DFT results

Calculations on the intermediate in the aqueous cleavage of the Sn-O bond of Sn(CH3)(OH)2-OSn(OH)2CH3 (a cluster model of a tin-oxo resist) by HF (3 further explicit waters, etchant at 1 mol/L, a path on which the metal first binds the new group; at this point: with the bond whole and a new group other than water on the metal) with ωB97M-V/SMD//B3LYP-D4 yield a Wiberg bond index of the Sn–O bond to the leaving group of 0.48, a charge of the central Sn in Knizia's intrinsic atomic orbital scheme of 1.88 e, a leaving-oxygen IAO charge of -0.85 e and a Sn–F Wiberg index for the newly created bond of 0.44.